DFT results

| crystal | symmetry | case | theory | remark | result |
|---|---|---|---|---|---|
| gas-phase dissociative electron attachment e⁻ + TaCl4(acac) → TaCl3(acac)⁻ + Cl | - | acac: acetylacetonato | ωB97M-V//ωB97X-D3(BJ) | not checked against measurements; spin-contaminated | thermochemical threshold at 0 K 2.07 eV |
| platinum (Pt) | Fm-3m | unsupported (110) film with a thickness of 1.8 nm, made, 13 atomic layers thick, [1-10] transport direction, T = 300 K | DFT (PBEsol) | not checked against measurements | ballistic electrical conductance per unit transverse length 43.9 G₀/nm; area-normalized ballistic conductance 1.89 ×10¹⁵ S/m²; ballistic conductance per unit area normalised by its bulk value 0.884; σ/σ_bulk (same constant τ) 0.746 |
| wurtzite GaN co-doped with Ca (16.7% of cation sites) and Si (16.7% of cation sites) | - | (0001) film, +2% biaxial strain, one Ga32Ca8Si8N48 SQS, single-domain | r²SCAN+rVV10 | not checked against measurements | C11 248 GPa; C12 99 GPa; C13 94 GPa; C33 265 GPa; C44 82 GPa |
| a-Si3N4 with an areal density of 4.3 per nm² for NH2 and 4.3 per nm² for NH | - | reaction Ru(chd)(CO)3 → Ru(chd)(CO)2* + CO (Ru(chd)(CO)3 = tricarbonyl(1,3-cyclohexadiene)ruthenium) at a full inhibitor layer of acetic acid (bound by AcOH + NH2* → C2H3O2* + NH3; 4.3 per nm²), less one molecule per cell,, cell footprint 1.16 nm², gas pressure set to 10 Pa | transition-state theory on optB88-vdW//r²SCAN+rVV10 | not checked against measurements; an unconfirmed saddle; its edge-sharing tetrahedra may be unusually reactive; one patch of a glass that a learned potential made; the slab has a lower form; with estimated vibrations | log₁₀ of the net reaction rate per surface site (s⁻¹) at 150 °C, side reactions ignored -8.5; log₁₀ of the net reaction rate per surface site (s⁻¹) at 250 °C, side reactions ignored -6.9; log₁₀ of the net reaction rate per surface site (s⁻¹) at 350 °C, side reactions ignored -5.8 |
| amorphous In-Ga-Zn oxide (In:Ga:Zn = 2:3:1) | - | In atom (neighbours O at 2.11, 2.12, 2.16, 2.16 and 2.21 Å; nearest metal Ga at 3.02 Å; 2.36 Å from the defect) at an O vacancy holding two H (charge +1; as H2; the missing O was bonded to 1 In, 2 Ga and 1 Zn; nearest metals Ga at 2.1 Å, Ga at 2.3 Å, In at 2.4 Å, Zn at 2.8 Å and Ga at 3.4 Å) | LAK on r²SCAN geometries | a learned potential made the glass; this form is never the stable one in HSE06 | N_s↑ − N_s↓ in the atom's PAW sphere 0.014 electrons; l = 1 projected spin population in the atom's PAW augmentation sphere 0.014 electrons; d-orbital spin population in the atom's PAW sphere 0.007 electrons |
| V_S + V_S (adjacent, same plane) in freestanding 1L WS2 (2H phase) | - | - | rev-vdW-DF2 | such values missed their lab check | E(0/-) - E_VBM 1.57 eV; E_CBM - E(0/-) 0.30 eV; absolute (0/-1) transition level (vacuum level = 0) -4.36 eV |
| aluminum nitride (AlN) | - | hafnium incorporated on the aluminum sublattice (Hf_Al), defects of charge +1 at 1 × 10²⁰ cm⁻³, no scattering by free electrons or holes | r²SCAN + T-matrix and Boltzmann transport | this method missed its lab check on dopants that give free carriers; the defect's scattering is probably a little low | average inverse relaxation time for phonon-defect scattering at 2 THz 9.7 ns⁻¹; average inverse relaxation time for phonon-defect scattering at 3 THz 350 ns⁻¹; average inverse relaxation time for phonon-defect scattering at 4 THz 430 ns⁻¹; average inverse relaxation time for phonon-defect scattering at 6 THz 95 ns⁻¹; average inverse relaxation time for phonon-defect scattering at 8 THz 79 ns⁻¹; average inverse relaxation time for phonon-defect scattering at 12 THz 75 ns⁻¹ |
| pair of neutral Ba and Hg atoms in vacuum | - | lowest electronic state found, positive when Hg carries the partial positive charge | scalar-relativistic r²SCAN | - | electric dipole moment at an internuclear distance of 0.9 Å -1.85 D; electric dipole moment at an internuclear distance of 1 Å -1.45 D; electric dipole moment at an internuclear distance of 1.1 Å -3.74 D; electric dipole moment at an internuclear distance of 1.2 Å -5.19 D; electric dipole moment at an internuclear distance of 1.3 Å -6.19 D; electric dipole moment at an internuclear distance of 1.4 Å -6.91 D |
| non-crystalline HfO2 with 6.7 surface OH groups per square nanometer | - | (3-aminopropyl)triethoxysilane adsorbed, slab cell with a surface area of 1.19 nm² | optB88-vdW//r²SCAN+rVV10 | not checked against measurements; one patch of a glass that a learned potential made | energy change on adsorption of the intact molecule (negative if bound) -2.16 eV |
| niobium diboride (NbB2) | P6/mmm | copper incorporated on the niobium sublattice (Cu_Nb) | PBEsol on r²SCAN geometries | not checked against measurements | Cu impurity formation energy, referenced to bulk Cu and bulk Nb 2.89 eV |
| pair of neutral Be atoms in vacuum | - | lowest electronic state found, interaction energy divided by the bare nuclear Coulomb repulsion | scalar-relativistic r²SCAN | not checked against measurements | screening function χ at an internuclear separation of 0.25 Å 0.357; screening function χ at an internuclear separation of 0.3 Å 0.297; screening function χ at an internuclear separation of 0.35 Å 0.247; screening function χ at an internuclear separation of 0.4 Å 0.206; screening function χ at an internuclear separation of 0.45 Å 0.173; screening function χ at an internuclear separation of 0.5 Å 0.147 |
| HfOsGe | P-62m | after r2SCAN structural relaxation | DFT (PBEsol) | - | average Fermi velocity 5.31 ×10⁵ m/s |
| SiH2(NEt2)2 adsorbed on bare TiN(100) | - | non-dissociative adsorption, θ = 0.56 nm⁻² | r²SCAN+rVV10 | - | net Bader charge of the adsorbate 0.08 e; adsorbate-induced work function change -0.33 eV |
| h-boron nitride | - | titanium incorporated on the boron sublattice (Ti_B) | DD-RSH-CAM | this method missed its lab check on levels | zero-phonon line (ZPL) for hole capture at q = 0 3.58 eV; relaxation energy for hole capture in charge state 0 0.64 eV; mean phonon energy ħω for hole capture at q = 0 123 meV; lower bound on the Huang–Rhys factor S for hole capture in charge state 0 5.2; classical activation barrier to radiationless hole capture at a centre of charge 0 3.40 eV; luminescence peak if a centre of charge 0 captures a hole radiatively 2.95 eV |
| parallel-stacked bilayer InSe switched from AbbA BccB to AbbA CaaC by interlayer sliding | - | with -2% biaxial strain applied, stacking notation starts at the bottom, capitals mark anions | DFT (LDA) | the same calculation in r2SCAN+rVV10 missed its lab check | width of a shear domain wall in the Frenkel–Kontorova model 3.54 nm |
| ruthenium aluminide (RuAl) | Pm-3m | (2 -1 1) surface plane, unreconstructed, vicinal to Al-ended (100), lowest-energy edge termination in PBEsol at midway chemical potentials, whose least coordinated atom is Al with 6 neighbours, stoichiometric | r²SCAN+rVV10 on rescaled PBEsol geometries | not checked against measurements | vacuum work function 4.40 eV |
| CHCHCHCHCH* → CHCHCHCHC* + H* on Co(0001) | - | - | optB88-vdW//rev-vdW-DF2 | the same calculation in rev-vdW-DF2 missed its lab check | reaction barrier measured from the adsorbed reactant 0.32 eV |
| pseudomorphic Os overlayer on Nb(100) | - | - | r²SCAN+rVV10 | - | lattice mismatch strain of the film against bcc (100) at the same volume per atom (positive if the film is stretched) 8.7 % |
| Cl atom elimination from MoO2Cl(OH) upon gas-phase electron capture to leave the MoO2(OH)⁻ anion | - | - | ωB97M-V//ωB97X-D3(BJ) | not checked against measurements | thermochemical threshold at 0 K 2.20 eV |
| gaseous BCl(AsH3) | - | name: (arsine)chloroboron | r²SCAN-D4//ωB97X-D3(BJ) | not checked against measurements | vertical detachment energy of the isomerized anion 1.07 eV |
| amorphous InGaZnO4 (cooled at 3 K/ps) | - | Zn atom (bonded to 4 O; to 5 O without the defect; 2.32 Å from the defect) at an O vacancy (charge +2; the missing O was bonded to 1 In, 1 Ga and 2 Zn; nearest metals Zn at 2.1 Å, Zn at 2.3 Å, In at 2.5 Å, Zn at 3.0 Å and Ga at 3.1 Å) | LAK on r²SCAN geometries | such values missed their lab check; a learned potential made the glass; includes a lasting rearrangement of the glass | ⁶⁷Zn NQCC (C_Q) -20.9 MHz |
| the gas-phase dissociative electron attachment e⁻ + SnF4(PMe3) → SnF4⁻ + PMe3 | - | - | PBE0-D3(BJ)//ωB97X-D3(BJ) | not checked against measurements | thermochemical threshold at 0 K -0.99 eV |
| bcc W(110) / 7 atomic planes of N-terminated rock-salt TiN(111) / bcc Mo(110) junction | - | ordered bottom → top, 10:9:10 lateral supercell, strained ≤1.1%, close-packed directions in parallel | DFT (r2SCAN) | an idealized interface | areal Bader charge density of the bottom W 10.9 e/nm²; Q_Bader/A of the TiN -20.6 e/nm²; Bader charge transfer per unit area, top Mo (positive when this Mo donates electrons) 9.7 e/nm² |
| CHCHCHCHCH* → CHCHCCHCH* + H* on the Si-terminated NiSi2(111) surface | - | - | harmonic transition-state theory on optB88-vdW//rev-vdW-DF2 | the same calculation in rev-vdW-DF2 missed its lab check on barriers | log10 of the forward rate constant in s⁻¹ at 200 °C 3.2; log10 of the forward rate constant in s⁻¹ at 300 °C 5.0; log10 of the forward rate constant in s⁻¹ at 400 °C 6.2; log10 k_b (s⁻¹ per site, unit coverages) at 300 °C 2.9 |